Computed values

optB88-vdW//rev-vdW-DF2 predicts that the reaction Rh(MeCp)(chd)* + O* → Rh(cyclo[C(CH2)CHCHCHCH])(chd)* + OH* on Rh(211) precovered with 7.9 O per nm² (1.78 nm² cell, chd: 1,3-cyclohexadiene) (remark: the same calculation in rev-vdW-DF2 missed its lab check on clean surfaces' barriers; the layer rearranges into a higher form than its reference, and a lower one may exist; an adsorbate's ring lies on the surface, and has nearly left its metal) has an ETS − EIS, with the reactants adsorbed separately as the initial state of 0.84 eV. RPBE//rev-vdW-DF2 predicts that the reaction CH2CHCHCH* + O* → CH2CHCCH* + OH* on Ir(100) has an ETS − EIS, with the reactants adsorbed separately as the initial state of 1.40 eV.